Simulation summary

crystal; space group; functional; mean distance from Fe to its 12 nearest neighbours [Å]
Fe3Co2Pt4; C2/m; DFT (r2SCAN); 2.669
Ni₅Fe₃Ir₆; Amm2; DFT (PBEsol); 2.564